Crystal & Space group & Case & Theory & Result \\
\hline
TaRu5Al4 & P-1 & - & HSE06 & electronic density of states near the Fermi level (within about 0.4 eV) 0.363 states/eV per atom \\
Au8InSn2 & C2/m & - & HSE06 & electronic density of states near the Fermi level (within about 0.4 eV) 0.272 states/eV per atom \\
Y2AuZn5 & P21/m & V_Zn^{0} (5-fold site), simulation box of 32 atoms & r2SCAN+SOC & electronic density of states near the Fermi level (within about 0.4 eV) 0.511 states/eV per atom \\
WTiO4 & I-4m2 & - & r2SCAN-L & electronic density of states near the Fermi level (within about 0.4 eV) 0.340 states/eV per atom \\
D03 triiron aluminide & - & Nb_Fe (next to 4 Al and 4 Fe), substitution level 1/24 & HSE06 & electronic density of states near the Fermi level (within about 0.4 eV) 0.287 states/eV per atom; degree of spin polarisation around E_F -35.46 %; total magnetic moment per cell 58.76 μB; largest local spin magnetic moment μ_spin 2.924 μB \\
PtNiS4 & P-1 & - & rVV10 & electronic density of states near the Fermi level (within about 0.4 eV) 0.363 states/eV per atom; shear modulus (VRH average) 33.09 GPa; Hill-averaged Young's modulus 83.32 GPa; Poisson's ratio ν_H in the Hill approximation 0.259 \\
V9W4 & R-3m & - & optPBE-vdW & electronic density of states near the Fermi level (within about 0.4 eV) 0.918 states/eV per atom \\
YNi2Al3 & P6/mmm & neutral Al vacancy (site 1 of 2), 36-atom cell & optB88-vdW & electronic density of states near the Fermi level (within about 0.4 eV) 0.508 states/eV per atom \\